Computed values

At the DFT (r2SCAN) level, a Hf8Si(100) slab in I4/mmm, tetragonal (13.9 Å film) shows a WF of 3.62 eV.
At the hybrid DFT (HSE06) level, a neutral indium vacancy (V_In) (4-fold site) in Sr2Ag4In3Al in P-4m2, tetragonal (30-atom cell) shows a D(E) averaged from about 0.4 eV below to about 0.4 eV above EF of 0.437 states/eV per atom.
According to PET-MAD-S 1.6 (machine-learned potential), a neutral sulfur vacancy (V_S) (site 5 of 10) in KTaS5 in P2_1/c, monoclinic (56-atom cell, from the pure elements) has an energy of formation of 0.53 eV.
According to DFT (LDA), In substituting for Cu (12-fold site) in Ti3Cu3O in Fd-3m (1 in 12) (remark: doubtful: the average over energy may be far from the value at the Fermi level itself, and can even change the other way) has a D(E) averaged from about 0.4 eV below to about 0.4 eV above EF of 0.898 states/eV per atom.
At the DFT (r2SCAN) level, the (0001) surface of Au2CuZn4 in R-3m (6.8 Å film) shows a mean distance to the closest neighbouring atom of 2.532 Å, a film thickness measured between the outermost atomic centers of 4.907 Å and a minimum atomic pair distance r_min of 2.453 Å.
According to r2SCAN+rVV10, Sb substituting for Ta (site 1 of 2) in Ta2WMoS8 in P3m1 (1 in 6) has a lattice constant a of 3.273 Å, a c-axis lattice parameter of 24.73 Å, an average distance from the dopant site to its 6 nearest neighbors of 2.618 Å and a relative change in volume per atom of 1.639 %.
According to r2SCAN+rVV10, W4SeS2Te5 in Cm, monoclinic has an average electron effective mass of 0.48 m_0.
According to optPBE-vdW, a CdZn4S2Se3(100) slab in Imm2, orthorhombic (7.9 Å film) (remark: doubtful: it includes the strain energy of another functional's geometry) has a surface energy σ of 0.46 J/m^2.
According to DFT (r2SCAN), Rb2SrZn2Se2S2 in Cm, monoclinic has an average electron effective mass of 0.28 m_0.
According to DFT (r2SCAN), As substituting for Zn in ZnSiO3 in Ibam (1 in 8) (remark: doubtful: it includes the strain energy of another functional's geometry) has a substitutional energy of 4.22 eV.
At the DFT (PBEsol) level, Ca3Ga4Al2 in C2/m, monoclinic shows a D(E) averaged from about 0.4 eV below to about 0.4 eV above EF of 0.403 states/eV per atom.
At the DFT (r2SCAN) level, a neutral gallium vacancy (V_Ga) (site 2 of 2) in CrGa2AlO6 in R3, rhombohedral (40-atom cell) shows a M_tot per cell of 9 Bohr magnetons and a largest local magnetic moment (spin contribution) of 2.180 Bohr magnetons.
At the hybrid DFT (HSE06) level, barium replacing rubidium (Ba_Rb) in Cs4RbCuO2Se in P4/mmm, tetragonal (1 in 4) (remark: doubtful: it includes the strain energy of another functional's geometry) shows a substitutional energy of -0.66 eV.
According to DFT (r2SCAN), a Sc4ZrRh5(101) slab in P4/mmm, tetragonal (12.4 Å film) has a surface energy σ of 2.13 J/m^2.
At the DFT (LDA) level, silver replacing titanium (Ag_Ti) in orthorhombic lanthanum titanium trioxide in Pnma, orthorhombic (1 in 8) (remark: doubtful: it includes the strain energy of another functional's geometry) shows a substitutional energy of 5.13 eV.
According to PET-OMat-S (machine-learned potential), the (10-10) surface of GaAl2P3 in P31m (17.3 Å film) has a surface energy σ of 0.73 J/m^2.